IrTe2/GaN (0001) Schottky contact / DFT (r2SCAN) / γ_int: 1.27 J/m²
cubic GeTe (100)/Cu2HgSiTe4 (001) / r2SCAN+rVV10 / interface separation energy: 0.51 J/m² / shortest distance across the interface: 2.53 Å / dipole potential step across the interface: -0.05 eV
amorphous SiO2/largely crystalline HfO2 with a mixed oxide layer of 75% Pm and 25% Sn / r2SCAN with HSE06's opening (remark: a learned potential made the glass; 4f levels left out) / theoretical bandgap (slab calculation): 4.164 eV
HfSe3 (001)/SrNb2O6 (010) / r2SCAN+rVV10 / interface separation energy: 0.35 J/m² / shortest distance across the interface: 3.09 Å / dipole potential step across the interface: -0.09 eV
P31c Ge3N4(10-10) on I-42d CuAlTe2(110) / r2SCAN+rVV10 / interface separation energy: 1.28 J/m² / shortest distance across the interface: 1.81 Å / dipole potential step across the interface: -0.13 eV
the interface of In0.5Ga0.5As on InP(001) / hybrid DFT (HSE06) / valence band offset ΔE_v (positive if lower in InP): 0.40 eV / conduction band offset ΔE_c (positive if lower in InP): -0.36 eV
AlInP2 (112) [zincblende (110)]/LaScO3 (100) junction / r2SCAN+rVV10 with HSE06 band edges / valence band offset ΔE_v (positive if lower in LaScO3): 2.64 eV / conduction band offset ΔE_c (positive if lower in LaScO3): -1.01 eV
crystalline Pt3Ag gate on a-ZrO2, interfacial oxygen 2 nm⁻² / DFT (r2SCAN) (remark: a learned potential made the glass; this method failed its lab check) / effective work function of the metal on the dielectric: 5.557 eV
P-3m1 HfS2(0001) on F-43m GaN(110) / r2SCAN+rVV10 / interface separation energy: 0.40 J/m² / shortest distance across the interface: 2.81 Å / dipole potential step across the interface: -0.42 eV
Rh2P (110)/InGaSb2 (100) [zincblende (110)] / r2SCAN+rVV10 with HSE06 band edges (remark: this method failed a lab check: a barrier's change between two metals on one substrate) / Schottky barrier Φ_n: 0.03 eV / Schottky barrier Φ_p: 0.09 eV
hexagonal La (0001)/Al4C3 (0001) / r2SCAN+rVV10 (remark: this method failed a lab check: work of separation) / interface separation energy: 1.19 J/m²
ScSe on O-terminated diamond(001) / r2SCAN with HSE06 band edges (remark: this method failed its lab check) / Schottky barrier Φ_n: 2.89 eV / Schottky barrier Φ_p: 2.40 eV